Computed values

compound, symmetry, case, theory, remark, result
orthorhombic cadmium selenate, "Cmcm, orthorhombic", using the MgSeO4 cell parameters, PBE, -, average nearest-neighbor distance ⟨dNN⟩ 1.749 Å; average distance from the Cd site to its 6 nearest neighbors 2.229 Å
PbCdSSe, P63mc, "-2.25% uniaxial strain along [0001], other dimensions held", PBE, -, average nearest-neighbor distance ⟨dNN⟩ 2.680 Å; minimum distance from Cd to its nearest neighbors 2.587 Å; first-shell Cd bond distance (max.) 2.673 Å
HfWN2, P-6, "+2.4% biaxial strain in the (0001) plane, other dimensions held", PBE, -, average nearest-neighbor distance ⟨dNN⟩ 2.133 Å; minimum distance from W to its nearest neighbors 2.047 Å; first-shell W bond distance (max.) 2.189 Å
TiSTe, -, "sheet, uniaxial strain of +2% parallel to the shortest primitive vector", r²SCAN, -, average nearest-neighbor distance ⟨dNN⟩ 2.531 Å; geometric thickness (center to center of the outermost atoms) 3.040 Å; minimum distance from S to its nearest neighbors 2.400 Å; first-shell S bond distance (max.) 2.415 Å; in-plane lateral strain -0.492 %
monoclinic PtPd2NiGe4, "Pm, monoclinic", "under biaxial strain of -4.5% in the (001) plane, other dimensions fixed", PBE, -, average nearest-neighbor distance ⟨dNN⟩ 2.412 Å; minimum distance from Pd to its nearest neighbors 2.386 Å; first-shell Pd bond distance (max.) 2.919 Å
rhombohedral W3CrO12, "R-3, rhombohedral", using the W3MoO12 cell parameters, PBE, doubtful, average nearest-neighbor distance ⟨dNN⟩ 1.897 Å; average distance from the Cr site to its 6 nearest neighbors 1.875 Å
monoclinic Ge2BiSb3Te8, "Cm, monoclinic", "uniaxial ε_[100] = -2.4%, ε⊥ = 0", PBEsol, -, average nearest-neighbor distance ⟨dNN⟩ 2.819 Å; minimum distance from Ge to its nearest neighbors 2.720 Å; first-shell Ge bond distance (max.) 3.372 Å
greenockite (cadmium sulfide), -, "under biaxial strain of +2.4% in the (0001) plane, other dimensions fixed", PBEsol, -, average nearest-neighbor distance ⟨dNN⟩ 2.564 Å; minimum distance from Cd to its nearest neighbors 2.564 Å; first-shell Cd bond distance (max.) 2.568 Å
CaF2-type nickel disilicide, -, "uniaxial ε_[001] = -4.5%, ε⊥ = 0", PBEsol, -, average nearest-neighbor distance ⟨dNN⟩ 2.300 Å; minimum distance from Si to its nearest neighbors 2.300 Å; first-shell Si bond distance (max.) 2.300 Å
Ga2AlAs3, Imm2, "+4.5% biaxial strain in the (001) plane, other dimensions held", PBEsol, -, average nearest-neighbor distance ⟨dNN⟩ 2.534 Å; minimum distance from Al to its nearest neighbors 2.532 Å; first-shell Al bond distance (max.) 2.534 Å
hexagonal triiron nitride, "P6322, hexagonal", "under biaxial strain of +2% in the (11-20) plane, other dimensions fixed", PBEsol, -, average nearest-neighbor distance ⟨dNN⟩ 1.891 Å; minimum distance from Fe to its nearest neighbors 1.887 Å; first-shell Fe bond distance (max.) 1.901 Å
TiHfS2Se2, -, sheet, PBE, -, average nearest-neighbor distance ⟨dNN⟩ 2.519 Å; geometric thickness (center to center of the outermost atoms) 3.260 Å; unit-cell parameter a 3.591 Å; unit-cell edge length b 6.233 Å; average distance from the Hf site to its 6 nearest neighbors 2.621 Å